DFT results

intermediate of the gas-phase silylation Rh(acac)(cod) + SiH2Cl2 → Rh(SiHCl2)(cod) + Hacac, singlet, whose only reacting bonds are the old Rh-O and the new Rh-Si; Hacac: acetylacetone (enol), acac: acetylacetonate, cod: 1,5-cyclooctadiene / ωB97X-D3(BJ) / entropy at 298 K and 1 bar relative to the separated reactants: -171.5 J/(mol K) / Rh-H distance (additional bond between the two reactants): 1.53 Å / Rh-H Mayer bond order (additional bond between the two reactants): 0.83 / total Hirshfeld charge on the first reactant's atoms: 0.24 e
product complex of the vapor-phase ligand redistribution Al(C2H5)Cl2 + Zn(C2H5)2 → Al(C2H5)2Cl + Zn(C2H5)Cl, spin multiplicity 1 / ωB97X-D3(BJ) / entropy at 298 K and 1 bar relative to the separated reactants: -186.9 J/(mol K) / Cl-Zn distance (additional bond between the two reactants): 2.35 Å / Cl-Zn Mayer bond order (additional bond between the two reactants): 0.54 / total Hirshfeld charge on the first reactant's atoms: -0.08 e
the reactant complex of the gas-phase protolysis Ti(CH3)Cl3 + CH3CH(CH3)OH → Ti(CH3CH(CH3)O)(CH3)Cl2 + HCl, singlet / ωB97X-D3(BJ) / entropy at 298 K and 1 bar relative to the separated reactants: -168.5 J/(mol K) / total Hirshfeld charge on the first reactant's atoms: -0.24 e
product complex of the vapor-phase ligand redistribution W(CH3)3Br2 + Al(CH3)3 → W(CH3)4Br + Al(CH3)2Br, doublet state / ωB97X-D3(BJ) / entropy at 298 K and 1 bar relative to the separated reactants: -188.8 J/(mol K) / Br-Al distance (additional bond between the two reactants): 2.42 Å / Br-Al Mayer bond order (additional bond between the two reactants): 0.66 / total Hirshfeld charge on the first reactant's atoms: 0.10 e / net spin population on the first reactant's atoms: 0.97
intermediate of the gas-phase protolysis Ru(Me-amd)2(CO)2 + HCl → Ru(Me-amd)Cl(CO)2 + HMe-amd, singlet, whose only reacting bonds are the old Ru-N and the new H-N; HMe-amd: N,N'-dimethylacetamidine, Me-amd: N,N'-dimethylacetamidinate / ωB97X-D3(BJ) / entropy at 298 K and 1 bar relative to the separated reactants: -159.1 J/(mol K) / total Hirshfeld charge on the first reactant's atoms: 0.47 e
reactant complex of the gas-phase ligand exchange NbCp(CO)4 + AlCl3 → NbCl(CO)4 + AlCpCl2, spin multiplicity 1 / ωB97X-D3(BJ) / entropy at 298 K and 1 bar relative to the separated reactants: -180.4 J/(mol K) / O-Al distance (additional bond between the two reactants): 1.93 Å / O-Al Mayer bond order (additional bond between the two reactants): 0.55 / total Hirshfeld charge on the first reactant's atoms: 0.30 e
product complex formed when Ti(CH3)Cl3 exchanges ligands with Al(N(CH3)2)3 in the gas phase, giving Ti(N(CH3)2)(CH3)Cl2 and Al(N(CH3)2)2Cl, spin multiplicity 1 / ωB97X-D3(BJ) / entropy at 298 K and 1 bar relative to the separated reactants: -209.4 J/(mol K) / Ti-N distance (additional bond between the two reactants): 2.14 Å / Ti-N Mayer bond order (additional bond between the two reactants): 0.61 / total Hirshfeld charge on the first reactant's atoms: -0.21 e
prereactive complex in the gas-phase abstraction reaction of RhH(PF3)4 with CH3 forming Rh(PF3)4 and CH4, doublet state / ωB97X-D3(BJ) / entropy at 298 K and 1 bar relative to the separated reactants: -112.2 J/(mol K) / total Hirshfeld charge on the first reactant's atoms: 0.00 e / net spin population on the first reactant's atoms: 0.07
the reactant complex of the gas-phase ligand exchange AlH(CH3)2 + Si(CH3)3(N(CH3)2) → Al(N(CH3)2)(CH3)2 + SiH(CH3)3, singlet / ωB97X-D3(BJ) / entropy at 298 K and 1 bar relative to the separated reactants: -212.7 J/(mol K) / total Hirshfeld charge on the first reactant's atoms: -0.32 e
reactant complex (RC) for the ligand-exchange reaction AlH(CH3)2 + SiH(CH3)3 → AlH2(CH3) + Si(CH3)4 in the gas phase, spin multiplicity 1 / ωB97X-D3(BJ) / entropy at 298 K and 1 bar relative to the separated reactants: -147.6 J/(mol K) / Al-Si distance (additional bond between the two reactants): 3.09 Å / Al-Si Mayer bond order (additional bond between the two reactants): 0.13 / total Hirshfeld charge on the first reactant's atoms: -0.18 e
product complex of the gas-phase silylation ScCp2Cl + SiH4 → Sc(SiH3)CpCl + CpH, spin multiplicity 1 / ωB97X-D3(BJ) / entropy at 298 K and 1 bar relative to the separated reactants: -136.0 J/(mol K) / total Hirshfeld charge on the first reactant's atoms: 0.21 e
reactant complex (RC) for the ligand-exchange reaction Pt(CH3)2F4 + Al(CH3)3 → Pt(CH3)3F3 + Al(CH3)2F in the gas phase, spin multiplicity 1 / ωB97X-D3(BJ) / entropy at 298 K and 1 bar relative to the separated reactants: -187.4 J/(mol K) / total Hirshfeld charge on the first reactant's atoms: 0.31 e
the reactant complex of the gas-phase abstraction Co(Me-amd)2 + CH3 → Co(CH3NC(CH3)NCH2)(Me-amd) + CH4, triplet; Me-amd: N,N'-dimethylacetamidinate / ωB97X-D3(BJ) / entropy at 298 K and 1 bar relative to the separated reactants: -151.3 J/(mol K) / Co-C distance (additional bond between the two reactants): 1.95 Å / Co-C Mayer bond order (additional bond between the two reactants): 0.99 / total Hirshfeld charge on the first reactant's atoms: 0.11 e / net spin population on the first reactant's atoms: 2.13
the reactant complex of the gas-phase oxidative addition Ru(C6H6) + SiHCl3 → RuH(SiCl3)(C6H6), triplet / ωB97X-D3(BJ) (ωB97X-V for some structures) / entropy at 298 K and 1 bar relative to the separated reactants: -134.8 J/(mol K)
product complex of the vapor-phase ligand redistribution Ti(CH3)2Br2 + Al(CH3)3 → Ti(CH3)3Br + Al(CH3)2Br, spin multiplicity 1 / ωB97X-D3(BJ) / entropy at 298 K and 1 bar relative to the separated reactants: -166.4 J/(mol K) / Br-Al distance (additional bond between the two reactants): 2.44 Å / Br-Al Mayer bond order (additional bond between the two reactants): 0.58 / total Hirshfeld charge on the first reactant's atoms: 0.06 e
gas-phase product complex W(CH3C(O)O)F5·HF from the protonolysis WF6 + CH3C(O)OH, spin multiplicity 1 / ωB97X-D3(BJ) / entropy at 298 K and 1 bar relative to the separated reactants: -137.8 J/(mol K) / total Hirshfeld charge on the first reactant's atoms: -0.16 e
reactant complex of the gas-phase abstraction Rh(EtCp)(chd) + CH3 → Rh(cyclo[CH2CHCHCHCHCH])(EtCp) + CH4, doublet; chd: 1,3-cyclohexadiene / ωB97X-D3(BJ) / entropy at 298 K and 1 bar relative to the separated reactants: -92.7 J/(mol K) / total Hirshfeld charge on the first reactant's atoms: 0.00 e / net spin population on the first reactant's atoms: 0.02
product complex of the vapor-phase ligand redistribution IrCl(CO)3 + AlI3 → IrI(CO)3 + AlClI2, spin multiplicity 1 / ωB97X-D3(BJ) / entropy at 298 K and 1 bar relative to the separated reactants: -175.6 J/(mol K) / Ir-I distance (additional bond between the two reactants): 2.76 Å / Ir-I Mayer bond order (additional bond between the two reactants): 0.41 / total Hirshfeld charge on the first reactant's atoms: -0.03 e
an intermediate of the gas-phase silylation IrCl(CO)3 + SiHCl3 → Ir(SiCl3)(CO)3 + HCl, singlet, whose only reacting bonds are the old Ir-Cl and the new Ir-Si / ωB97X-D3(BJ) / entropy at 298 K and 1 bar relative to the separated reactants: -172.6 J/(mol K) / Ir-H distance (additional bond between the two reactants): 1.61 Å / Ir-H Mayer bond order (additional bond between the two reactants): 0.78 / Cl-Si distance (additional bond between the two reactants): 4.76 Å / Cl-Si Mayer bond order (additional bond between the two reactants): 0.13 / total Hirshfeld charge on the first reactant's atoms: 0.18 e
the reactant complex of the gas-phase protolysis Ta(OH)F4 + H2O → Ta(OH)2F3 + HF, singlet / ωB97X-D3(BJ) / entropy at 298 K and 1 bar relative to the separated reactants: -138.2 J/(mol K) / total Hirshfeld charge on the first reactant's atoms: -0.26 e
product complex of the gas-phase protolysis Mo(CH2CHCH2)Cp(CO)2 + HBr → MoCpBr(CO)2 + CH3CHCH2, spin multiplicity 1 / ωB97X-D3(BJ) / entropy at 298 K and 1 bar relative to the separated reactants: -143.1 J/(mol K) / total Hirshfeld charge on the first reactant's atoms: 0.26 e
reactant complex of the gas-phase reaction RuCp2 + Si(NH2)(OSiH3)3 → Ru(NH2)Cp + Si(OSiH3)3(cyclo[CHCHCHCHCH]), singlet; second reactant: a molecular model of an amino group on oxide; surface modeled: silicon oxynitride / ωB97X-D3(BJ) / entropy at 298 K and 1 bar relative to the separated reactants: -176.6 J/(mol K) / total Hirshfeld charge on the first reactant's atoms: 0.04 e